Simulation summary

## gas-phase reaction [Cd(NEt2)2]2 → 2 Cd(NEt2)2
a collision-limit estimate on ωB97M-V//PBE0-D3(BJ) results
remark: not checked against measurements
log₁₀ of the upper-bound high-pressure-limit rate coefficient in s⁻¹ at 200 °C: 5.3
log₁₀ of the upper-bound high-pressure-limit rate coefficient in s⁻¹ at 300 °C: 8.0
log₁₀ of the upper-bound high-pressure-limit rate coefficient in s⁻¹ at 400 °C: 9.9

## the gas-phase reaction GeMe3(OEt) → GeMe2(OEt) + Me
a collision-limit estimate on PBE0-D3(BJ) results
remark: not checked against measurements
log₁₀ of the upper-bound high-pressure-limit rate coefficient in s⁻¹ at 200 °C: -17.1
log₁₀ of the upper-bound high-pressure-limit rate coefficient in s⁻¹ at 300 °C: -10.8
log₁₀ of the upper-bound high-pressure-limit rate coefficient in s⁻¹ at 400 °C: -6.4

## gas-phase reaction AlH2(OiPr) → AlH(OiPr) + H
a collision-limit estimate on r2SCAN-D4//PBE0-D3(BJ) results
remark: not checked against measurements
log₁₀ of the upper-bound high-pressure-limit rate coefficient in s⁻¹ at 200 °C: -20.3
log₁₀ of the upper-bound high-pressure-limit rate coefficient in s⁻¹ at 300 °C: -13.9
log₁₀ of the upper-bound high-pressure-limit rate coefficient in s⁻¹ at 400 °C: -9.3

## gas-phase reaction SeMe(OtBu) → SeMe + OtBu
a collision-limit estimate on r2SCAN-D4//PBE0-D3(BJ) results
remark: not checked against measurements
log₁₀ of the upper-bound high-pressure-limit rate coefficient in s⁻¹ at 200 °C: -4.4
log₁₀ of the upper-bound high-pressure-limit rate coefficient in s⁻¹ at 300 °C: -0.4
log₁₀ of the upper-bound high-pressure-limit rate coefficient in s⁻¹ at 400 °C: 2.4

## gas-phase reaction CHBr3 → CBr3 + H
a collision-limit estimate on r2SCAN-D4//PBE0-D3(BJ) results
remark: not checked against measurements
log₁₀ of the upper-bound high-pressure-limit rate coefficient in s⁻¹ at 200 °C: -23.6
log₁₀ of the upper-bound high-pressure-limit rate coefficient in s⁻¹ at 300 °C: -16.5
log₁₀ of the upper-bound high-pressure-limit rate coefficient in s⁻¹ at 400 °C: -11.5

## gas-phase reaction AsCl2(OEt) → AsCl2 + OEt
a collision-limit estimate on r2SCAN-D4//PBE0-D3(BJ) results
remark: not checked against measurements
log₁₀ of the upper-bound high-pressure-limit rate coefficient in s⁻¹ at 200 °C: -12.1
log₁₀ of the upper-bound high-pressure-limit rate coefficient in s⁻¹ at 300 °C: -6.5
log₁₀ of the upper-bound high-pressure-limit rate coefficient in s⁻¹ at 400 °C: -2.6

## gas-phase reaction AlF(OH)2 → AlF(OH) + OH
a collision-limit estimate on ωB97M-V//PBE0-D3(BJ) results
remark: not checked against measurements
log₁₀ of the upper-bound high-pressure-limit rate coefficient in s⁻¹ at 200 °C: -41.3
log₁₀ of the upper-bound high-pressure-limit rate coefficient in s⁻¹ at 300 °C: -31.0
log₁₀ of the upper-bound high-pressure-limit rate coefficient in s⁻¹ at 400 °C: -23.8

## gas-phase reaction Co(CO)2(NO)(py) → Co(CO)(NO)(py) + CO, py: pyridine
a collision-limit estimate on PBE0-D3(BJ) results
remark: not checked against measurements; the functionals disagree widely
log₁₀ of the upper-bound high-pressure-limit rate coefficient in s⁻¹ at 200 °C: 4.4
log₁₀ of the upper-bound high-pressure-limit rate coefficient in s⁻¹ at 300 °C: 6.8
log₁₀ of the upper-bound high-pressure-limit rate coefficient in s⁻¹ at 400 °C: 8.5

## gas-phase reaction MoCl5(OiPr) → MoCl5 + OiPr
a collision-limit estimate on CCSD(T)//PBE0-D3(BJ) results
remark: not checked against measurements
log₁₀ of the upper-bound high-pressure-limit rate coefficient in s⁻¹ at 200 °C: -3.6
log₁₀ of the upper-bound high-pressure-limit rate coefficient in s⁻¹ at 300 °C: 0.5
log₁₀ of the upper-bound high-pressure-limit rate coefficient in s⁻¹ at 400 °C: 3.4

## the gas-phase reaction RhCp(chd) → Rh(chd) + Cp, chd: 1,3-cyclohexadiene
a collision-limit estimate on r2SCAN-D4//PBE0-D3(BJ) results
remark: not checked against measurements; a structure keeps a stray imaginary mode
log₁₀ of the upper-bound high-pressure-limit rate coefficient in s⁻¹ at 200 °C: -27.9
log₁₀ of the upper-bound high-pressure-limit rate coefficient in s⁻¹ at 300 °C: -19.4
log₁₀ of the upper-bound high-pressure-limit rate coefficient in s⁻¹ at 400 °C: -13.5

## gas-phase reaction Te(vinyl)2 → Te(vinyl) + vinyl
a collision-limit estimate on CCSD(T)//PBE0-D3(BJ) results
remark: not checked against measurements
log₁₀ of the upper-bound high-pressure-limit rate coefficient in s⁻¹ at 200 °C: -9.8
log₁₀ of the upper-bound high-pressure-limit rate coefficient in s⁻¹ at 300 °C: -4.8
log₁₀ of the upper-bound high-pressure-limit rate coefficient in s⁻¹ at 400 °C: -1.3

## the gas-phase reaction WCl4(OiPr)2 → WCl3(OiPr)2 + Cl
a collision-limit estimate on r2SCAN-D4//PBE0-D3(BJ) results
remark: not checked against measurements; the functionals disagree widely
log₁₀ of the upper-bound high-pressure-limit rate coefficient in s⁻¹ at 200 °C: -13.6
log₁₀ of the upper-bound high-pressure-limit rate coefficient in s⁻¹ at 300 °C: -8.1
log₁₀ of the upper-bound high-pressure-limit rate coefficient in s⁻¹ at 400 °C: -4.2

## gas-phase reaction S(OiPr)2 → S(OiPr) + OiPr
a collision-limit estimate on r2SCAN-D4//PBE0-D3(BJ) results
remark: not checked against measurements
log₁₀ of the upper-bound high-pressure-limit rate coefficient in s⁻¹ at 200 °C: -7.1
log₁₀ of the upper-bound high-pressure-limit rate coefficient in s⁻¹ at 300 °C: -2.3
log₁₀ of the upper-bound high-pressure-limit rate coefficient in s⁻¹ at 400 °C: 1.1

## gas-phase reaction Cr(tfac)3 → Cr(tfac)2 + tfac, tfac: trifluoroacetylacetonato
a collision-limit estimate on PBE0-D3(BJ) results
remark: not checked against measurements
log₁₀ of the upper-bound high-pressure-limit rate coefficient in s⁻¹ at 200 °C: -13.2
log₁₀ of the upper-bound high-pressure-limit rate coefficient in s⁻¹ at 300 °C: -7.1
log₁₀ of the upper-bound high-pressure-limit rate coefficient in s⁻¹ at 400 °C: -2.9

## gas-phase reaction S(OH) → S + OH
a collision-limit estimate on ωB97M(2)//PBE0-D3(BJ) results
remark: not checked against measurements
log₁₀ of the upper-bound high-pressure-limit rate coefficient in s⁻¹ at 200 °C: -19.5
log₁₀ of the upper-bound high-pressure-limit rate coefficient in s⁻¹ at 300 °C: -13.3
log₁₀ of the upper-bound high-pressure-limit rate coefficient in s⁻¹ at 400 °C: -9.0

## gas-phase reaction ZrF4(PMe3) → ZrF4 + PMe3
a collision-limit estimate on r2SCAN-D4//PBE0-D3(BJ) results
remark: not checked against measurements
log₁₀ of the upper-bound high-pressure-limit rate coefficient in s⁻¹ at 200 °C: 8.6
log₁₀ of the upper-bound high-pressure-limit rate coefficient in s⁻¹ at 300 °C: 10.2
log₁₀ of the upper-bound high-pressure-limit rate coefficient in s⁻¹ at 400 °C: 11.3